First-principles data

Ni3Ag3Sn2 (space group R3m) by r2SCAN => density of states within about 0.2 eV of the Fermi level 0.517 states/eV per atom
K2PdCl4 (potassium palladium chloride) (space group P4/mmm, tetragonal), -0.75% biaxial strain parallel to (001) by PBEsol => lowest optical phonon at the zone centre (negative if imaginary) 79.63 cm⁻¹
Zr4HfO10 (zirconium hafnium oxide) (space group Immm, orthorhombic) by HSE06 => calculated band gap 5.02 eV
CoAl2 (space group P-3m1), at 4 GPa by PBEsol => volume 12.9 Å³/atom